Calculated properties

HSE06 gives the (110) surface of Ba2Te3 (space group I41md) (9.4 Å film) a calculated energy band gap of 1.59 eV.
WC predicts that the (001) surface plane of rutile IrO2 (4.7 Å film) (remark: doubtful: it includes the strain energy of another functional's geometry) has a surface energy σ of 2.94 J m-2.
PBE gives the (110) surface plane of RhPd (space group #123) (5.8 Å film) a vacuum work function of 4.98 eV.
PBE gives the (0001) surface plane of W4Mo (space group #166) (4.6 Å film) (remark: doubtful) a DOS within ~0.2 eV of EF of 0.714 states/eV per atom.